Computed values

1. ZnInAsSe (R3m), +3% biaxial strain in the (0001) plane: HSE06 unit cell dimension a 4.327 Å, c 20.05 Å, volumetric mass density 5.118 g cm⁻³, mean NN distance 2.533 Å, shortest As–X distance (X in the first shell) 2.446 Å, d_max from As to its first coordination shell 2.628 Å
2. Cu3AgPb2Te6 (P1), -1.5% uniaxial strain along [001]: HSE06 calculated electronic band gap 0.00 eV
3. monoclinic NbFe2Au8 (C2/m), constrained to the NbFe2Pd8 lattice: PBEsol calculated electronic band gap 0.00 eV
4. orthorhombic SnCl3Br (Pmn21): LDA calculated minimum direct energy gap 2.722 eV
5. tetragonal Sc2Cu2Ga (P4/mbm), +1.2% uniaxial deformation along [110]: PBEsol uniaxial normal stress (compression negative) 1.116 GPa
6. CaSiSeO6 (P312): SevenNet-l3i5 (machine-learned potential) enthalpy of formation -1.92 eV atom⁻¹
7. rhombohedral Sr2La2ZnW2O12 (R-3m): HSE06 calculated electronic band gap 4.38 eV
8. Ti3Ru2Al (P4/mmm), on the lattice of Ti3Cu2Al: vdW-DF-cx near-Fermi-level density of states (DOS, window half-width ≈ 0.2 eV) 0.852 states/eV per atom